DFT results

Within EAM (force field), Pt₂Ni₂Cu₅Al (C2, monoclinic) is found to have a lowest optical phonon at the zone centre (negative if imaginary) of 68.72 cm⁻¹. Within HSE, a neutral vacancy on the ruthenium sublattice in Nb₃Ru (Pm3̄n, cubic) (32-atom cell, Ru-rich) (remark: doubtful: it includes the strain energy of another functional's geometry) is found to have a formation energy of 4.95 eV. A (0 0 1) slab of Au₆Ag₅Ge (Immm, orthorhombic) (6.1 Å film) was studied in HSE, where its calculated band gap equals 0.00 eV. A neutral vacancy on the scandium sublattice in ScFeSi (P4/nmm, tetragonal) (24-atom cell, from the pure elements) was studied in r²SCAN, where its formation energy equals 3.51 eV. Within HSE12, a (112̄0) slab of CaYPt₄In₂ (P6̄m2, hexagonal) (6.8 Å film) is found to have a work function of 3.82 eV. Within rVV10, Sb substituting for Te (next to 4 Hg) in CdHg4Te5 (I-4) (1 in 15) (remark: doubtful: it includes the strain energy of another functional's geometry) is found to have a substitution energy of 0.85 eV. Within GGA-PBEsol, Ti₉MnGe₇ (P3, trigonal) (close pair) is found to have a density of states within about 0.4 eV of the Fermi level of 0.697 states/eV per atom, a spin polarisation near the Fermi level of 5.87 %, a net spin moment of the cell of 3.125 μB, a largest spin moment on one atom of 2.335 μB and an interaction energy of the pair (negative for attraction) of 0.127 eV. Arsenic substituting for selenium (site 3 of 3) in TaPtSSe₃ (P3m1, trigonal) (1 in 12) was studied in r2SCAN+D3(BJ), where its density of states within about 0.4 eV of the Fermi level equals 0.469 states/eV per atom. Within sX-LDA, a (1 1 0) slab of Sc₂SbTe (P4/mmm, tetragonal) (14.5 Å film) is found to have a density of states within about 0.2 eV of the Fermi level of 0.421 states/eV per atom. A (0 0 1) slab of ScPd₄As₂ (P4₂/mnm, tetragonal) (4.0 Å film) was studied in r²SCAN, where its mean distance to the nearest neighbour equals 2.475 Å, its distance between the film's outermost nuclei equals 2.391 Å and its shortest distance between two atoms equals 2.433 Å. A (112̄0)-oriented slab of ZrTa₂WC₄ (about 8 Å thick, with V for the outermost Ta) was studied in r²SCAN, where its work function equals 3.86 eV. A neutral vacancy on the aluminum sublattice (site 1 of 6) in NiCu₃Al₆ (P3m1, trigonal) (30-atom cell, from the pure elements) was studied in r²SCAN, where its formation energy equals 1.34 eV.